DFT results

r2SCAN+rVV10 gives the (001) surface of Nd2BiTe4 (space group Imma) a surface energy σ of 0.52 J m⁻².

r²SCAN gives CaZr₂N₃ (space group P-3m1, trigonal) an absolute reflectance anisotropy between polarizations at 555 nm of 4 points.

HSE06 predicts that Pb₂Bi₂O₇ (space group Ima2, orthorhombic) has a theoretical Eg (direct) of 1.72 eV.

r2SCAN+DMFT at 600 K with no U on the anions predicts that LiPdCrO₄ (space group Imma, orthorhombic) has a ratio of DMFT to DFT optical spectral weight up to 0.5 eV of 80 %, a visible light transmittance of a 10 nm metal film (DMFT) of 61 %, a DMFT solar absorptance of a flat metal surface of 75 %, a DMFT absorption coefficient at 633 nm of 19.2 per μm, a DMFT reflectance at 633 nm of 26 % and a paramagnetic-phase gap from DMFT optics of 0.0 eV.

r2SCAN+rVV10 with independent particles and HSE06's gap predicts that BaNb₂O₄ (space group Pmmn, orthorhombic) has a polarization anisotropy of the absorption onset of 0.39 eV, an ion-clamped dielectric constant within the independent-particle approximation (IPA) of 7.67, a theoretical maximum solar cell efficiency for a film 500 nm thick of 28.0 % and an α at λ = 589 nm of 6.50 per μm.

Measurements on MgSiP2 (I-42d) find a band gap of 2.03 eV (chalcopyrite, 298 K, pseudodirect, E perpendicular to c, photoconductivity) and a density of 2.29 g/cm³ (chalcopyrite, from lattice constants). HSE06 gives chalcopyrite MgSiP₂ a theoretical Eg (direct) of 1.99 eV, a ρ of 2.28 g/cc and a formation energy ΔEcp relative to the most competing phases of -68 meV atom⁻¹.

r²SCAN predicts that the (114) surface of LuY2Au6 (space group I4/mmm) has a surface energy σ of 1.18 J m⁻².

r2SCAN with independent particles and HSE06's gap, at 589 nm gives TiO2 (space group Pbcn) a birefringence Δn at 589 nm for a photon energy below the direct gap of 0.103 and an index of refraction at λ = 589 nm (if hν is below the direct bandgap) of 2.55.

r2SCAN+U predicts that Ca₂WO₅ (space group Pna2₁, orthorhombic) has a cell volume per atom of 12.7 Å³ per atom.

r2SCAN+rVV10 predicts that LiTlSe (space group P3m1, trigonal) has a ρ of 6.36 g/cc, a formation energy ΔEcp relative to the most competing phases of 109 meV atom⁻¹ and a crystal binding energy relative to isolated atoms of 3.04 eV atom⁻¹.

an index that was given by hand predicts that fluorite-type NiSi₂ (gap: HSE06) (remark: with an index that was given by hand) has a mask ΔBF between two pitches of 13.6 nm, a thickness for OD 3 at 193 nm of 40 nm, a contrast of the reticle's dense line/space pattern of 91.0 %, a n_film(193 nm) of 1.00 and a film extinction coefficient at 193 nm of 2.75.

HSEsol gives LaMg₃Sb₃ (space group P6₃/mmc, hexagonal) a formation enthalpy of -0.76 eV atom⁻¹.